{"formula": "CsTiSbO4", "sg": "P21/m", "xc": "r²SCAN+rVV10 shifted to the HSE06 gap", "refractive index in the long-wavelength limit": 1.93, "electronic contribution to the dielectric constant": 3.74, "index of refraction at 589 nm": 1.99, "Δn (long-wavelength limit)": 0.098, "Δn at 589 nm": 0.113, "Abbe number": 23}
{"formula": "CsVOF3", "sg": "Pbam", "xc": "r²SCAN+U shifted to the HSE06 gap", "refractive index in the long-wavelength limit": 1.61, "electronic contribution to the dielectric constant": 2.59, "index of refraction at 589 nm": 1.63, "Δn (long-wavelength limit)": 0.175, "Δn at 589 nm": 0.188, "Abbe number": 51}
{"formula": "Gd3CuSiS7", "sg": "P63", "xc": "r²SCAN shifted to the HSE06 gap", "refractive index in the long-wavelength limit": 2.58, "electronic contribution to the dielectric constant": 6.68, "index of refraction at 589 nm": 2.75, "Δn (long-wavelength limit)": 0.077, "Δn at 589 nm": 0.104, "Abbe number": 11}
{"formula": "magnesium vanadium oxide (Mg9V10O24)", "sg": "P-1", "xc": "r²SCAN+U shifted to the HSE06 gap", "refractive index in the long-wavelength limit": 1.98, "electronic contribution to the dielectric constant": 3.94, "index of refraction at 589 nm": 2.06, "Δn (long-wavelength limit)": 0.071, "Δn at 589 nm": 0.112, "lowest photon energy with direct absorption coefficient α_dir ≥ 1 μm⁻¹ [eV]": 2.95}
{"formula": "C6H24I2N4O2", "sg": "P21/c", "xc": "r²SCAN+rVV10 shifted to the HSE06 gap", "refractive index in the long-wavelength limit": 1.69, "electronic contribution to the dielectric constant": 2.86, "index of refraction at 589 nm": 1.72, "Δn (long-wavelength limit)": 0.057, "Δn at 589 nm": 0.061, "Abbe number": 38}
{"formula": "Rb2BiNpS4", "sg": "P2/m", "xc": "r²SCAN+rVV10 shifted to the HSE06 gap", "refractive index in the long-wavelength limit": 2.41, "electronic contribution to the dielectric constant": 5.82, "index of refraction at 589 nm": 2.65, "Δn (long-wavelength limit)": 0.225, "Δn at 589 nm": 0.400, "lowest photon energy with direct absorption coefficient α_dir ≥ 1 μm⁻¹ [eV]": 2.00}
{"formula": "(NH4)2PdCl6", "sg": "Fm-3m", "xc": "r²SCAN+rVV10 shifted to the HSE06 gap", "refractive index in the long-wavelength limit": 2.10, "electronic contribution to the dielectric constant": 4.39, "index of refraction at 589 nm": 2.31, "lowest photon energy with direct absorption coefficient α_dir ≥ 1 μm⁻¹ [eV]": 2.73, "calculated excess of the optical onset over the energy gap [eV]": 0.60, "lowest photon energy with direct absorption coefficient α_dir ≥ 10 μm⁻¹ [eV]": 2.87}
{"formula": "Na2H2P2O6·6H2O", "sg": "C2/c", "xc": "r²SCAN+rVV10 shifted to the HSE06 gap", "refractive index in the long-wavelength limit": 1.52, "electronic contribution to the dielectric constant": 2.31, "index of refraction at 589 nm": 1.53, "Δn (long-wavelength limit)": 0.016, "Δn at 589 nm": 0.016, "Abbe number": 69, "experiment": "Na2H2P2O6(H2O)6 (phase not stated): refractive index 1.4855 (single crystal, at 589 nm, least principal value)"}
{"formula": "Mg(NH3)2Br2", "sg": "Pnma", "xc": "r²SCAN+rVV10 shifted to the HSE06 gap", "refractive index in the long-wavelength limit": 1.69, "electronic contribution to the dielectric constant": 2.86, "index of refraction at 589 nm": 1.71, "Δn (long-wavelength limit)": 0.023, "Δn at 589 nm": 0.024, "Abbe number": 43}
{"formula": "Hf2N2Se", "sg": "P-3m1", "xc": "r²SCAN shifted to the HSE06 gap", "refractive index in the long-wavelength limit": 2.84, "electronic contribution to the dielectric constant": 8.06, "index of refraction at 589 nm": 3.00, "Δn (long-wavelength limit)": 0.099, "Δn at 589 nm": 0.111, "lowest photon energy with direct absorption coefficient α_dir ≥ 1 μm⁻¹ [eV]": 3.33}
{"formula": "NaBa3Eu3Si6O20", "sg": "Ama2", "xc": "r²SCAN shifted to the HSE06 gap", "refractive index in the long-wavelength limit": 1.65, "electronic contribution to the dielectric constant": 2.71, "index of refraction at 589 nm": 1.67, "Δn (long-wavelength limit)": 0.006, "Δn at 589 nm": 0.006, "Abbe number": 44}
{"formula": "half-Heusler HfCoSb", "sg": "F-43m", "xc": "r²SCAN shifted to the HSE06 gap", "refractive index in the long-wavelength limit": 3.86, "electronic contribution to the dielectric constant": 14.9, "index of refraction at 589 nm": 4.69, "lowest photon energy with direct absorption coefficient α_dir ≥ 1 μm⁻¹ [eV]": 2.50, "calculated excess of the optical onset over the energy gap [eV]": 1.03, "lowest photon energy with direct absorption coefficient α_dir ≥ 10 μm⁻¹ [eV]": 2.56}
{"formula": "Hg3O(AsO4)", "sg": "P21/c", "xc": "r²SCAN shifted to the HSE06 gap", "refractive index in the long-wavelength limit": 2.18, "electronic contribution to the dielectric constant": 4.77, "index of refraction at 589 nm": 2.33, "Δn (long-wavelength limit)": 0.161, "Δn at 589 nm": 0.260, "lowest photon energy with direct absorption coefficient α_dir ≥ 1 μm⁻¹ [eV]": 2.75}
{"formula": "actinium aluminum titanium oxide (Ac3Al2TiO9)", "sg": "C2/m", "xc": "r²SCAN+U shifted to the HSE06 gap", "refractive index in the long-wavelength limit": 2.05, "electronic contribution to the dielectric constant": 4.22, "index of refraction at 589 nm": 2.09, "Δn (long-wavelength limit)": 0.012, "Δn at 589 nm": 0.012, "lowest photon energy with direct absorption coefficient α_dir ≥ 1 μm⁻¹ [eV]": 2.63}
{"formula": "Tl4GaBr5", "sg": "I4/mmm", "xc": "r²SCAN+rVV10 shifted to the HSE06 gap", "refractive index in the long-wavelength limit": 2.25, "electronic contribution to the dielectric constant": 5.07, "index of refraction at 589 nm": 2.41, "Δn (long-wavelength limit)": 0.014, "Δn at 589 nm": 0.017, "lowest photon energy with direct absorption coefficient α_dir ≥ 1 μm⁻¹ [eV]": 2.57}
{"formula": "barium arsenide (Ba2As3)", "sg": "P21/c", "xc": "r²SCAN+rVV10 shifted to the HSE06 gap", "refractive index in the long-wavelength limit": 3.28, "electronic contribution to the dielectric constant": 10.8, "index of refraction at 589 nm": 3.77, "Δn (long-wavelength limit)": 0.279, "Δn at 589 nm": 0.477, "lowest photon energy with direct absorption coefficient α_dir ≥ 1 μm⁻¹ [eV]": 1.43}
{"formula": "potassium cobalt molybdenum oxide (K4CoMo4O15)", "sg": "P-1", "xc": "r²SCAN+U shifted to the HSE06 gap", "refractive index in the long-wavelength limit": 1.92, "electronic contribution to the dielectric constant": 3.70, "index of refraction at 589 nm": 1.97, "Δn (long-wavelength limit)": 0.037, "Δn at 589 nm": 0.047, "Abbe number": 26}
{"formula": "Na3SbO(PO4)2", "sg": "P212121", "xc": "r²SCAN shifted to the HSE06 gap", "refractive index in the long-wavelength limit": 1.58, "electronic contribution to the dielectric constant": 2.51, "index of refraction at 589 nm": 1.60, "Δn (long-wavelength limit)": 0.021, "Δn at 589 nm": 0.022, "Abbe number": 54}
{"formula": "Cs2SiIBr5", "sg": "I4mm", "xc": "r²SCAN+rVV10 shifted to the HSE06 gap", "refractive index in the long-wavelength limit": 1.92, "electronic contribution to the dielectric constant": 3.67, "index of refraction at 589 nm": 2.00, "Δn (long-wavelength limit)": 0.044, "Δn at 589 nm": 0.070, "lowest photon energy with direct absorption coefficient α_dir ≥ 1 μm⁻¹ [eV]": 2.59}
{"formula": "C14H10Cl2N4", "sg": "C2/c", "xc": "r²SCAN+rVV10 shifted to the HSE06 gap", "refractive index in the long-wavelength limit": 1.83, "electronic contribution to the dielectric constant": 3.36, "index of refraction at 589 nm": 1.89, "Δn (long-wavelength limit)": 0.248, "Δn at 589 nm": 0.285, "Abbe number": 21}
{"formula": "lanthanum protactinium vanadium oxide (LaPaV2O8)", "sg": "I-4", "xc": "r²SCAN shifted to the HSE06 gap", "refractive index in the long-wavelength limit": 2.47, "electronic contribution to the dielectric constant": 6.12, "index of refraction at 589 nm": 3.45, "Δn (long-wavelength limit)": 0.313, "Δn at 589 nm": 0.779, "lowest photon energy with direct absorption coefficient α_dir ≥ 1 μm⁻¹ [eV]": 1.58}
{"formula": "ZnH2C4O4", "sg": "C2/c", "xc": "r²SCAN shifted to the HSE06 gap", "refractive index in the long-wavelength limit": 1.70, "electronic contribution to the dielectric constant": 2.90, "index of refraction at 589 nm": 1.74, "Δn (long-wavelength limit)": 0.313, "Δn at 589 nm": 0.344, "Abbe number": 28}
{"formula": "Rb8As2Te", "sg": "Immm", "xc": "r²SCAN+rVV10 shifted to the HSE06 gap", "refractive index in the long-wavelength limit": 2.38, "electronic contribution to the dielectric constant": 5.66, "index of refraction at 589 nm": 2.72, "Δn (long-wavelength limit)": 0.039, "Δn at 589 nm": 0.150, "lowest photon energy with direct absorption coefficient α_dir ≥ 1 μm⁻¹ [eV]": 1.16}
{"formula": "TlRhF6", "sg": "C2/m", "xc": "r²SCAN+rVV10 shifted to the HSE06 gap", "refractive index in the long-wavelength limit": 1.90, "electronic contribution to the dielectric constant": 3.61, "index of refraction at 589 nm": 2.02, "Δn (long-wavelength limit)": 0.408, "Δn at 589 nm": 0.565, "lowest photon energy with direct absorption coefficient α_dir ≥ 1 μm⁻¹ [eV]": 2.88}